Calculations on a Ga atom (with a share of the trapped electrons; neighbours O at 1.86, 1.98 and 2.09 Å; nearest metal Zn at 2.53 Å; 1.61 Å from the defect) at an O vacancy (charge 0; the missing O was bonded to 2 Ga and 1 Zn; nearest metals Zn at 1.4 Å, Ga at 1.6 Å, Ga at 2.6 Å, Ga at 3.2 Å and Zn at 3.5 Å) in amorphous InGaZnO₄ quenched at 3 K/ps with HSE06 on r²SCAN geometries (remark: such values missed their lab check; a learned potential made the glass) yield a ⁷¹Ga quadrupole coupling constant (C_Q) of -30.7 MHz and an asymmetry ηQ of the quadrupole coupling tensor of 0.81.